Simulation summary

crystal & space group & functional & computed band gap in the photodiode [eV] \\
\hline
CsBi5S8 & C2/m & HSE06, with r2SCAN's spin-orbit correction & 1.13 \\